Experimentally, MgMoO4 (C2/m) has a formation enthalpy of -329.9 kcal/mol (298 K). Calculations on β-MgMoO4 (C2/m) with r2SCAN meta-GGA yield a heat of formation of -2.5 eV per atom. Calculations on a 2D sheet of WSTe (R3m, #160) (number of layers: 2) with evGW0@r2SCAN yield a theoretical energy gap of 1.2 eV. With DFT-LDA, we obtain for Ti8C3N2 (C2/m) (remark: doubtful: it includes the strain energy of another functional's geometry) a heat of formation of -1.3 eV per atom. Calculations on TaIrZn2 (F-43m, #216) with PET-MAD-S 1.6+D3(BJ) (machine-learned potential) yield a volume per atom of 15 Å3/atom. With LDA (VWN), we obtain for the (110) face of Ru2Ir3Zn (P4/mmm, #123) (thickness t = 7.6 Å) a theoretical energy gap of 0.0 eV. With WC, we obtain for La3MnGa3Ge2 (P-62m) (remark: not the ground state) a density of states N(E) averaged over approximately E_F ± 0.2 eV of 0.523 states/eV per atom, a spin polarization around the Fermi energy of -15.78 % and a max. atomic spin moment m_s of 3.083 μB. Calculations on the point defect Au_Cu (site 2 of 2) in YbCu2 (P6_3/mmc, #194) (4.17% Au-doped) with BEEF-vdW (remark: doubtful: the average over energy may be far from the value at the Fermi level itself, and can even change the other way) yield a density of states N(E) averaged over approximately E_F ± 0.4 eV of 0.474 states/eV per atom. With PET-MAD-S 1.6 (machine-learned potential), we obtain for MgAg2I4 (I-42m, #121) a heat of formation of -0.8 eV per atom. Calculations on the (11-20) surface of Ti3Pt2NiGe3 (P3m1) (6.2 Å film) with r2SCAN+rVV10 yield a γ_surf of 2.4 J/m2. Calculations on the (100) face of Zr2Ni2Sn (P4_2/mnm, #136) (thickness t = 14.0 Å) with DFT (PBEsol) yield a density of states N(E) averaged over approximately E_F ± 0.2 eV of 0.705 states/eV per atom. Calculations on Zr2ZnIn (Fmmm, #69) with DFT (PBEsol) yield a density of states N(E) averaged over approximately E_F ± 0.4 eV of 0.748 states/eV per atom. Calculations on the neutral point defect Va_Nb in Nb6NiAu (Pm-3, #200) (32 atoms per supercell, pure elements as reference) with GAM (remark: doubtful: it includes the strain energy of another functional's geometry) yield a formation enthalpy of 3.2 eV. With r2SCAN+rVV10, we obtain for the (110) surface of ScPd2Pb (Fm-3m) (9.3 Å film) a work function φ of 4.1 eV. With r2SCAN meta-GGA, we obtain for the point defect Cd_Zn (site 1 of 2) in Sr2Zn2As3 (C2/m, #12) (1 of 12 replaced) a theoretical largest gap near E_F of 0.362 eV and a theoretical occupied-unoccupied gap of 0.362 eV. Calculations on the neutral point defect Va_Te (site 1 of 4) in TiMo2Se2Te4 (P3m1, #156) (supercell size: 36 atoms) with MS0 (remark: doubtful: the moment doesn't fit the electron count, so bands are partly filled on this k-mesh) yield a total spin magnetic moment of the cell of 0.607 μB and a max. atomic spin moment m_s of 0.070 μB. Calculations on Mg2Hg2SeTe3 (Pm) with r2SCAN meta-GGA yield a volume per atom of 33 Å3/atom.